With ωB97M(2) with measured sublimation enthalpies and rev-vdW-DF2's formation energy of the solid, we obtain for the reaction Ni(dmap)2(g) + 3 SiH2Cl2(g) → NiSi(s) + Hdmap(g) + CH3N(CH3)CH2C(CH3)O(g) + 2 SiHCl3(g) + 2 H2(g) (Hdmap: 1-dimethylamino-2-propanol, dmap: 1-dimethylamino-2-propoxide) (remark: the same calculation in ωB97M-V missed its lab check) a ΔH_298K for the reaction of -0.40 eV.
Calculations on m-phase HfO2 (P21/c) containing magnesium at 3.12% and molybdenum at 3.12% of all cations (zero external stress, random alloy modelled by one Hf30MgMoO64 SQS) with PBEsol (remark: not checked against measurements) yield a tr(ε_∞)/3 of 5.09.
With r²SCAN, we obtain for an O atom (bonded to 2 In and 2 Ga; to 1 In and 2 Ga without the defect; 2.52 Å from the defect) at an O vacancy with one H 2.7 Å away (charge -1; as H on metal; the missing O was bonded to 2 In and 2 Zn; the metals nearest to the vacant site are In at 1.7 Å, Zn at 1.9 Å, In at 2.0 Å, Zn at 2.7 Å and Ga at 3.6 Å) in amorphous oxide with a metal composition of In:Ga:Zn = 5:1:6 (remark: such values missed their lab check; a learned potential made the glass; it may ionize in a larger cell; metals trap two of the electrons, and in HSE06 such forms are almost never as stable as charge +1) an electric quadrupole coupling constant C_Q of the O-17 nucleus of -3.12 MHz and an electric field gradient asymmetry parameter of 0.89.
With RPBE on rescaled r2SCAN geometries, we obtain for the Mn_Mo + O_i defect complex in molybdenum (Im-3m, #229) (108-atom host supercell) (remark: not checked against measurements; the functionals find different magnetic states; only an order of magnitude, with no vibrational entropy) a common logarithm of the equilibrium pair formation constant at 100 °C (pairs over the product of unbound solutes, each normalised per host atom, at infinite dilution) of 11.1 and a common logarithm of the equilibrium pair formation constant at 400 °C (pairs over the product of unbound solutes, each normalised per host atom, at infinite dilution) of 6.3.
Calculations on O_i in rock-salt magnesium oxide (spin-polarized, total moment 0 μB at charge state 0 and 1 μB at charge state -1) with DD-r2SCAN (remark: one charge is never the lowest (negative U)) yield a mass-weighted displacement ΔQ between charge states 0 and -1 of 1.92 amu^½ Å and a maximum ionic displacement between the 0 and -1 charge states of 0.24 Å.
With ωB97X-D3(BJ), we obtain for gaseous RhCp(vtms) (name: (cyclopentadienyl)(vinyltrimethylsilane)rhodium) an E_ZPE of 6.567 eV.
Calculations on the decomposition of HBr* to Br* and H* on the (10-12) surface of NbSi2, Si-terminated and precovered with 6.5 Br per nm² (supercell area of 1.53 nm²) with r2SCAN+rVV10//rev-vdW-DF2 (remark: the same calculation in rev-vdW-DF2 missed its lab check on clean surfaces' barriers; the surface itself rearranges; the clean surface's value is doubtful) yield a ΔE_TS relative to the clean surface (gas-phase reference for both) of 0.60 eV.
With PBEsol, we obtain for Zn solute at the hcp Ru (21-31) twin boundary (GB solute coverage = 1.07 atoms nm⁻²) (remark: the same calculation in r2SCAN missed its lab check) a segregation energy at the most stable site, relative to the most stable site in bulk Ru (negative = bound) of -0.63 eV.